According to r2SCAN, NiPtSi2 (Pm, no. 6) (+1.6% (001) biaxial strain, out-of-plane dimension fixed) has a density of states within about 0.4 eV of the Fermi level of 0.275 states/eV per atom, an energy relative to the unstrained cell of 8.645 meV/atom and a mean in-plane stress, positive in tension of 6.229 GPa.

Experiment gives CoMnSi (Pnma) an ordered moment of 2.6 μB (TiNiSi type, for Mn). At the optB88-vdW level, TiNiSi-type CoMnSi shows a density of states within about 0.4 eV of the Fermi level of 0.731 states/eV per atom, a spin polarisation near the Fermi level of -19.31 % and a largest spin moment on one atom of 2.781 μB.

According to r2SCAN+rVV10, MoSn3Se8 (P-3m1) has a density of states within about 0.4 eV of the Fermi level of 0.272 states/eV per atom.

At the PBEsol level, Ag3Ba2O6Y (P4/mmm, no. 123) (P = 16 GPa) shows a density of states within about 0.4 eV of the Fermi level of 0.097 states/eV per atom.

According to r2SCAN, AgCuGeHgSe4 (Ama2, no. 40) (+1.2% uniaxial deformation along [100]) has a density of states within about 0.4 eV of the Fermi level of 0.404 states/eV per atom, an energy relative to the unstrained cell of 0.415 meV/atom and a uniaxial stress, positive in tension of 0.471 GPa.

According to vdW-DF3-opt1, Bi4Cd3Cu4Pb (P-43m, no. 215) has a density of states within about 0.4 eV of the Fermi level of 0.345 states/eV per atom.

According to LDA, Pd5Pt3W4 (C2, no. 5) has a density of states within about 0.4 eV of the Fermi level of 0.551 states/eV per atom.

At the r2SCAN level, Pt3SnTe8 (P2/m, no. 10) shows a density of states within about 0.4 eV of the Fermi level of 0.314 states/eV per atom.

At the N12 level, Mn2Cu9Sb (P4/mmm) (on the lattice of Mn2Ni9Sb) shows a density of states within about 0.4 eV of the Fermi level of 0.633 states/eV per atom, a spin polarisation near the Fermi level of -51.46 % and a largest spin moment on one atom of 3.204 μB.

At the PBEsol level, CrHf2N5Zr2 (Immm, no. 71) (magnetic ordering: ferromagnetic) shows a density of states within about 0.4 eV of the Fermi level of 0.342 states/eV per atom, a spin polarisation near the Fermi level of 2.21 %, a largest spin moment on one atom of 2.443 μB, a shear modulus (Hill average) of 156.9 GPa, a Young's modulus (Hill average) of 392.7 GPa and a Poisson's ratio (Hill average) of 0.252.

According to v2-sregTM, Bi2O8RuTi (Amm2, no. 38) has a density of states within about 0.4 eV of the Fermi level of 0.390 states/eV per atom.

According to PBEsol, CeSb5 (C2/m, no. 12) has a density of states within about 0.4 eV of the Fermi level of 1.301 states/eV per atom.

According to r2SCAN, NV8 (P4_2/mnm, no. 136) has a density of states within about 0.4 eV of the Fermi level of 0.988 states/eV per atom, a shear modulus (Hill average) of 68.13 GPa, a Young's modulus (Hill average) of 184.9 GPa, an elastic constant C11 of 308.7 GPa, an elastic constant C12 of 180.5 GPa and an elastic constant C13 of 153.6 GPa.

At the PBEsol level, Nb2NiAl3 (P63/mmc) (-1.2% biaxial strain in the (10-10) plane) shows a density of states within about 0.4 eV of the Fermi level of 0.460 states/eV per atom, an energy relative to the unstrained cell of 5.276 meV/atom and a mean in-plane stress, positive in tension of -4.722 GPa.

According to HISS, AsP3Sc8Te4 (R-3m, no. 166) has a density of states within about 0.4 eV of the Fermi level of 0.332 states/eV per atom.

At the r2SCAN+SOC level, C5Ti2WZr2 (R3m, no. 160) (R3m configuration, 12% heteroatomic pairs) shows a density of states within about 0.4 eV of the Fermi level of 0.210 states/eV per atom.

At the LDA level, NiZn13 (C2/m, no. 12) shows a density of states within about 0.4 eV of the Fermi level of 0.203 states/eV per atom.

At the r2SCAN-L level, AgAl3NiPtZr3 (P-6, no. 174) shows a density of states within about 0.4 eV of the Fermi level of 0.590 states/eV per atom.

At the r2SCAN level, Ag10SSeTe4 (C2, no. 5) (P = 1.5 GPa) shows a density of states within about 0.4 eV of the Fermi level of 0.361 states/eV per atom.

At the LDA level, In4MgMnSe8 (R3m, no. 160) (remark: not the ground state) shows a density of states within about 0.4 eV of the Fermi level of 0.210 states/eV per atom, a spin polarisation near the Fermi level of 21.74 % and a largest spin moment on one atom of 4.015 μB.

At the HSE06 level, HfIr2Sc (P4_2/mmc, no. 131) (uniaxially strained by +3.6% along [100], zero transverse strain) (remark: doubtful: the cells may differ in a second way, such as a distortion that only some of them made, so their differences needn't come from the stated change) shows a density of states within about 0.4 eV of the Fermi level of 0.520 states/eV per atom.

At the TASK level, HfNbS4 (P-3m1, no. 164) (with the lattice vectors of HfNbSe4) shows a density of states within about 0.4 eV of the Fermi level of 0.366 states/eV per atom.

According to HSE06, Ga6MnNi5 (Immm, no. 71) (biaxial ε∥ = -1%, (001) plane) (remark: not the ground state; doubtful: it relaxed to a cell whose proportions differ from the given one's by over 8%) has a density of states within about 0.4 eV of the Fermi level of 0.266 states/eV per atom, a spin polarisation near the Fermi level of -9.44 %, a largest spin moment on one atom of 4.066 μB, an energy relative to the unstrained cell of 1.709 meV/atom and a mean in-plane stress, positive in tension of -2.158 GPa.

According to AM05, Au6Sn5 (C2/c, no. 15) (biaxial ε∥ = +0.75%, (001) plane) has a density of states within about 0.4 eV of the Fermi level of 0.382 states/eV per atom.

According to OFR2, Cr3Mo2W6 (C2/m, no. 12) has a density of states within about 0.4 eV of the Fermi level of 0.689 states/eV per atom.

At the LDA level, C20H16Br4FeS8Se8 (P-1, no. 2) shows a density of states within about 0.4 eV of the Fermi level of 0.118 states/eV per atom, a spin polarisation near the Fermi level of -40.92 % and a largest spin moment on one atom of 3.490 μB.

According to AM05, Co4TaW (P-3m1, no. 164) has a density of states within about 0.4 eV of the Fermi level of 1.464 states/eV per atom.

At the LDA level, Ta2TiWCo8 (P-4m2) (at 4 GPa) shows a density of states within about 0.4 eV of the Fermi level of 1.563 states/eV per atom, a spin polarisation near the Fermi level of -4.92 % and a largest spin moment on one atom of 0.189 μB.

According to r2SCAN, AuNb8Ni3 (C2/m, no. 12) has a density of states within about 0.4 eV of the Fermi level of 0.760 states/eV per atom, a shear modulus (Hill average) of 70.45 GPa, a Young's modulus (Hill average) of 188.1 GPa, a Poisson's ratio (Hill average) of 0.335, a longitudinal speed of sound in a polycrystal of 5.412 km/s and a transverse speed of sound in a polycrystal of 2.698 km/s.

At the MS0 level, Re3S4Te4Ti (R3m, no. 160) shows a density of states within about 0.4 eV of the Fermi level of 0.440 states/eV per atom.

At the r2SCAN level, Rh4Co6NiRu (P-1) shows a density of states within about 0.4 eV of the Fermi level of 1.016 states/eV per atom, a spin polarisation near the Fermi level of -42.07 % and a largest spin moment on one atom of 2.105 μB.

At the PBEsol level, Cu2MnZn (P4/mmm, no. 123) shows a density of states within about 0.4 eV of the Fermi level of 0.618 states/eV per atom and a largest spin moment on one atom of 3.182 μB.